Computed values

1. indium gallium oxide (amorphous, 1 In per 5 Ga), Ga atom (bonded to 4 O at 1.82 to 1.96 Å), defect-free, melt-quenched sample 5: HSE06 on r2SCAN geometries (remark: such values missed their lab check; a learned potential made the glass) quadrupole coupling C_Q of ⁷¹Ga 21.1 MHz
2. indium gallium oxide (amorphous, 1 In per 1 Ga), Ga atom (neighbours O at 1.84, 1.87 and 1.87 Å; H at 1.67 Å; nearest metal Ga at 2.98 Å; 1.67 Å from the defect) at an O vacancy holding one H (charge +1; as H on metal; the missing O was bonded to 3 Ga; nearest metals Ga at 1.7 Å, Ga at 2.0 Å, Ga at 2.3 Å, Ga at 3.3 Å and In at 3.5 Å): LAK on r2SCAN geometries (remark: such values missed their lab check; a learned potential made the glass) quadrupole coupling C_Q of ⁷¹Ga -11.5 MHz, field-gradient asymmetry η 0.58
3. Ga2O3 with an amorphous structure, Ga atom (bonded to 5 O; to 4 O without the defect; 2.70 Å from the defect) at interstitial H (charge -1; as a hydroxyl; nearest metals Ga at 2.5 Å, Ga at 2.5 Å, Ga at 2.7 Å, Ga at 2.9 Å and Ga at 3.1 Å): LAK on r2SCAN geometries (remark: such values missed their lab check; a learned potential made the glass; metals trap two of the electrons) quadrupole coupling C_Q of ⁷¹Ga -19.2 MHz
4. amorphous Ga-Zn oxide (Ga:Zn = 2:1), Ga atom (with a share of the trapped electrons; neighbours O at 1.85, 1.94 and 1.99 Å; nearest metal Ga at 2.38 Å; 2.45 Å from the defect) at interstitial H (charge -1; as a hydroxyl; nearest metals Ga at 2.4 Å, Zn at 2.5 Å, Ga at 2.7 Å, Zn at 2.8 Å and Ga at 2.9 Å): LAK on r2SCAN geometries (remark: such values missed their lab check; a learned potential made the glass; metals trap two of the electrons; includes a lasting rearrangement of the glass; the sign means little, as η is near 1) quadrupole coupling C_Q of ⁷¹Ga -30.6 MHz, field-gradient asymmetry η 0.87
5. amorphous Ga-Zn oxide (Ga:Zn = 1:1), Ga atom (bonded to 5 O; to 4 O without the defect; 3.38 Å from the defect) at an O vacancy with one H 2.2 Å away (charge -1; as H on metal; the missing O was bonded to 1 Ga and 3 Zn; the metals nearest to the vacant site are Zn at 1.5 Å, Zn at 1.9 Å, Zn at 2.1 Å, Ga at 2.3 Å and Ga at 3.4 Å): HSE06 on r2SCAN geometries (remark: such values missed their lab check; a learned potential made the glass; the structure isn't a minimum in HSE06; metals trap two of the electrons) quadrupole coupling C_Q of ⁷¹Ga -16.8 MHz
6. amorphous mixed oxide of indium, gallium and zinc in the atomic proportions 1:3:6, Ga atom (bonded to 4 O; 2.92 Å from the defect) at an O vacancy holding one H (charge -1; as H on metal; the missing O was bonded to 1 In, 1 Ga and 2 Zn; nearest metals Zn at 1.6 Å, Zn at 1.8 Å, Ga at 2.2 Å, In at 2.3 Å and Zn at 2.6 Å): LAK on r2SCAN geometries (remark: such values missed their lab check; a learned potential made the glass; it may ionize in a larger cell; metals trap two of the electrons, and in HSE06 such forms are almost never as stable as charge +1; the sign means little, as η is near 1) quadrupole coupling C_Q of ⁷¹Ga -13.6 MHz
7. amorphous mixed oxide of indium, gallium and zinc in the atomic proportions 1:4:1, Ga atom (bonded to 5 O; 3.68 Å from the defect) at interstitial H (charge -1; as H on metal; nearest metals Zn at 1.6 Å, Ga at 1.8 Å, Ga at 2.4 Å, Ga at 2.8 Å and Ga at 2.9 Å): LAK on r2SCAN geometries (remark: such values missed their lab check; a learned potential made the glass; usually not the lowest form at this charge; includes a lasting rearrangement of the glass) quadrupole coupling C_Q of ⁷¹Ga 10.5 MHz
8. gallium zinc oxide (amorphous, 5 Ga per 1 Zn), Ga atom (bonded to 3 O and 1 H; to 4 O without the defect; 1.69 Å from the defect) at an O vacancy holding one H (charge +1; as H on metal; the missing O was bonded to 3 Ga; nearest metals Ga at 1.7 Å, Ga at 1.8 Å, Ga at 2.6 Å, Ga at 3.3 Å and Ga at 3.4 Å): HSE06 on r2SCAN geometries (remark: such values missed their lab check; a learned potential made the glass; includes a lasting rearrangement of the glass) quadrupole coupling C_Q of ⁷¹Ga -22.9 MHz
9. indium gallium oxide (amorphous, 1 In per 2 Ga), Ga atom (bonded to 4 O and 1 H; to 5 O without the defect; 1.74 Å from the defect) at an O vacancy holding one H (charge +1; as H on metal; the missing O was bonded to 3 Ga; nearest metals Ga at 1.7 Å, Ga at 1.9 Å, Ga at 2.2 Å, In at 3.2 Å and Ga at 3.7 Å): HSE06 on r2SCAN geometries (remark: such values missed their lab check; a learned potential made the glass; includes a lasting rearrangement of the glass; the sign means little, as η is near 1) quadrupole coupling C_Q of ⁷¹Ga 15.7 MHz
10. amorphous mixed oxide of indium, gallium and zinc in the atomic proportions 3:1:1, Ga atom (with a share of the trapped electrons; neighbours O at 1.82, 1.87 and 1.94 Å; nearest metal In at 2.59 Å; 2.11 Å from the defect) at an O vacancy holding one H (charge -1; as H on metal; the missing O was bonded to 2 In, 1 Ga and 1 Zn; nearest metals Zn at 2.0 Å, Ga at 2.1 Å, In at 2.3 Å, In at 2.5 Å and In at 3.2 Å): r²SCAN (remark: such values missed their lab check; a learned potential made the glass; it may ionize in a larger cell; metals trap two of the electrons, and in HSE06 such forms are almost never as stable as charge +1) quadrupole coupling C_Q of ⁷¹Ga 26.4 MHz, field-gradient asymmetry η 0.18
11. amorphous InGaZnO4 with a low mass density of 4.75 g cm⁻³, Ga atom (bonded to 4 O; 3.18 Å from the defect) at interstitial H (charge +1; as a hydroxyl; nearest metals Ga at 2.4 Å, Zn at 2.6 Å, In at 2.7 Å, Ga at 3.2 Å and Zn at 3.3 Å): r²SCAN (remark: such values missed their lab check; a learned potential made the glass; includes a lasting rearrangement of the glass; the sign means little, as η is near 1) quadrupole coupling C_Q of ⁷¹Ga 16.4 MHz, field-gradient asymmetry η 0.92
12. amorphous In-Ga-Zn oxide (In:Ga:Zn = 2:3:1), Ga atom (bonded to 5 O; 3.40 Å from the defect) at an O vacancy (charge +2; the missing O was bonded to 2 In, 1 Ga and 1 Zn; nearest metals In at 2.3 Å, Zn at 2.3 Å, In at 2.9 Å, Ga at 2.9 Å and Ga at 3.4 Å): LAK on r2SCAN geometries (remark: such values missed their lab check; a learned potential made the glass) quadrupole coupling C_Q of ⁷¹Ga -12.2 MHz